CsAgTe (cesium silver telluride) (space group Cmcm, no. 63) was studied in HSEsol, where its heat of formation equals -0.69 eV/atom.
Within r²SCAN+U+rVV10, manganic hydroxide (space group P2_12_12_1, no. 19) is found to have a heat of formation of -1.43 eV/atom. Experimentally, Mn(OH)3 (phase not stated) has a formation enthalpy of -212 kcal/mol, or -1.313 eV/atom (298 K).